DFT results

[rev-vdW-DF2] (101)-oriented alpha-cristobalite SiO₂ with 4.9 Q3 Si-OH surface sites per nm², band of the Si-O stretch of O bonded to Hf and Si (mixed with the Hf-O stretch of O bonded to Hf and Si; one mode per cell) at the reacting site before the step Hf-O-H* + SiH(NMe2)3 → Hf-O-SiH(NMe2)2* + HNMe2 (earlier: HfCl4 binds at O-H and loses Cl as HCl, then H2O replaces the grafted group's Cl with OH, releasing HCl (three times)), 1.6 nm² surface cell (remark: such values missed their lab check in r2SCAN+rVV10): harmonic normal-mode frequency = 1020 cm^-1